First-principles data

Ag2CdSnTe2Se2 (space group Fmm2), holes by HSE06 + spin-orbit coupling => Seebeck coefficient (1e+18 cm⁻³ doping, 300 K) 381 μV K⁻¹, Seebeck coefficient (1e+19 cm⁻³ doping, 300 K) 208 μV K⁻¹, Seebeck coefficient (1e+20 cm⁻³ doping, 300 K) 98 μV K⁻¹, Seebeck coefficient (1e+21 cm⁻³ doping, 300 K) 51 μV K⁻¹
ordered Hf₀.₇₅Zr₀.₂₅O₂ (space group P1), n-type carriers by r²SCAN + spin-orbit coupling => Seebeck coefficient (1e+18 cm⁻³ doping, 300 K) -650 μV K⁻¹, Seebeck coefficient (1e+19 cm⁻³ doping, 300 K) -452 μV K⁻¹, Seebeck coefficient (1e+20 cm⁻³ doping, 300 K) -264 μV K⁻¹, Seebeck coefficient (1e+21 cm⁻³ doping, 300 K) -114 μV K⁻¹
Sb₃O₄Cl (space group P2/c), n-type carriers by r²SCAN + spin-orbit coupling => Seebeck coefficient (1e+18 cm⁻³ doping, 300 K) -569 μV K⁻¹, Seebeck coefficient (1e+19 cm⁻³ doping, 300 K) -372 μV K⁻¹, Seebeck coefficient (1e+20 cm⁻³ doping, 300 K) -189 μV K⁻¹, Seebeck coefficient (1e+21 cm⁻³ doping, 300 K) -69 μV K⁻¹
SrGa₂SiO₆ (space group C2/c), n-type carriers by r²SCAN + spin-orbit coupling => Seebeck coefficient (1e+18 cm⁻³ doping, 300 K) -386 μV K⁻¹, Seebeck coefficient (1e+19 cm⁻³ doping, 300 K) -197 μV K⁻¹, Seebeck coefficient (1e+20 cm⁻³ doping, 300 K) -61 μV K⁻¹
Ba₃ScTe₅ (space group P6₃/mcm), valence-band holes by r²SCAN + spin-orbit coupling (remark: The undoped crystal's own electrons and holes change the coefficient by 10 μV/K or more up to 10²⁰ per cm³ at 300 K, up to 10²¹ at 600 K and up to 10²¹ at 900 K, and the second set's often at heavier doping and lower temperature too. Those values, of which some even have their sign reversed, hang on the overlap, and on giving electrons and holes the same relaxation time. r2SCAN can close a real gap. HSE06 gives these bands no gap) => Seebeck coefficient (1e+18 cm⁻³ doping, 300 K) -4 μV K⁻¹, Seebeck coefficient (1e+19 cm⁻³ doping, 300 K) -4 μV K⁻¹, Seebeck coefficient (1e+20 cm⁻³ doping, 300 K) 0 μV K⁻¹, Seebeck coefficient (1e+21 cm⁻³ doping, 300 K) -2 μV K⁻¹
alpha-MoTe₂, valence-band holes by r²SCAN + spin-orbit coupling (remark: The undoped crystal's own electrons and holes change the coefficient by 10 μV/K or more up to 10¹⁹ per cm³ at 900 K, and the second set's often at heavier doping and lower temperature too. Those values, of which some even have their sign reversed, hang on the gap, and on giving electrons and holes the same relaxation time. r2SCAN usually makes a gap too narrow. HSE06 gives these bands a gap of 1.15 eV) => Seebeck coefficient (1e+18 cm⁻³ doping, 300 K) 593 μV K⁻¹, Seebeck coefficient (1e+19 cm⁻³ doping, 300 K) 397 μV K⁻¹, Seebeck coefficient (1e+20 cm⁻³ doping, 300 K) 210 μV K⁻¹, Seebeck coefficient (1e+21 cm⁻³ doping, 300 K) 61 μV K⁻¹
ZnGaPS (space group R3m), valence-band holes by HSE06 + spin-orbit coupling => Seebeck coefficient (1e+18 cm⁻³ doping, 300 K) 463 μV K⁻¹, Seebeck coefficient (1e+19 cm⁻³ doping, 300 K) 277 μV K⁻¹, Seebeck coefficient (1e+20 cm⁻³ doping, 300 K) 131 μV K⁻¹, Seebeck coefficient (1e+21 cm⁻³ doping, 300 K) 40 μV K⁻¹
ZnSe (space group Fm-3m), electrons by r²SCAN + spin-orbit coupling (remark: The undoped crystal's own electrons and holes change the coefficient by 10 μV/K or more up to 10²⁰ per cm³ at 300 K, up to 10²⁰ at 600 K and up to 10²¹ at 900 K, and the second set's often at heavier doping and lower temperature too. Those values, of which some even have their sign reversed, hang on the overlap, and on giving electrons and holes the same relaxation time. r2SCAN can close a real gap. HSE06 gives these bands no gap) => Seebeck coefficient (1e+18 cm⁻³ doping, 300 K) 41 μV K⁻¹, Seebeck coefficient (1e+19 cm⁻³ doping, 300 K) 41 μV K⁻¹, Seebeck coefficient (1e+20 cm⁻³ doping, 300 K) 38 μV K⁻¹, Seebeck coefficient (1e+21 cm⁻³ doping, 300 K) -13 μV K⁻¹